First-principles data

* fluorinated rutile SnO2(110), with 4.7 terminal F and 4.7 bridging F per nm², after adsorbing 1.6 HF per nm², removal of one surface atom as SnF4(g), 1.29 nm² cell: RPBE//r2SCAN+rVV10 (remark: not checked against measurements; an upper bound; sensitive to the slab's thickness) removal energy (at the easiest site found, with any ligands taken from the surface) 1.49 eV